Computed values

| compound | symmetry | system | functional | result |
|---|---|---|---|---|
| As3 In5 O2 S1 | Pmm2 | -1.6% [100] uniaxial strain | DFT-PBEsol | minimum optical phonon frequency ω_min at the Γ point (imaginary modes negative) -32.54 1/cm |
| strontium hexafluorozirconate | Fm-3m | - | DFT-HSE06 | minimum optical phonon frequency ω_min at the Γ point (imaginary modes negative) 32.79 1/cm |
| ordered In0.5Al0.5P | P-4m2 | external pressure of 0.5 GPa | DFT-PBEsol | minimum optical phonon frequency ω_min at the Γ point (imaginary modes negative) 59.10 1/cm |
| antimony oxybromide | P4/nmm | - | PBEsol+U | minimum optical phonon frequency ω_min at the Γ point (imaginary modes negative) 35.78 1/cm |
| Cu1 V3 | Cmmm | external pressure of 20 GPa | DFT (LDA) | minimum optical phonon frequency ω_min at the Γ point (imaginary modes negative) 108.5 1/cm |
| zinc metagermanate | Amm2 | [010] axis strained by +2.4%, remaining dimensions unchanged | DFT-PBEsol | minimum optical phonon frequency ω_min at the Γ point (imaginary modes negative) 86.01 1/cm; ε∞ (isotropic average) 3.458; direction-averaged n(0) 1.859 |
| polonium dioxide | Fm-3m | (001) in-plane biaxial strain of +2% | PET-MAD-S 1.6+D3(BJ) (machine-learned potential) | minimum optical phonon frequency ω_min at the Γ point (imaginary modes negative) -102.3 1/cm |
| digallium pentatelluride | I4/m | (001) in-plane biaxial strain of -2.4% | DFT-PBEsol | minimum optical phonon frequency ω_min at the Γ point (imaginary modes negative) 58.05 1/cm; average lattice thermal conductivity at room temperature 2.942 W/m-K; phonon thermal conductivity perpendicular to the c-axis at room temperature 2.849 W/m-K; c-axis lattice thermal conductivity at room temperature 3.126 W/m-K; κl,avg (300 K, no isotope scattering) 2.993 W/m-K |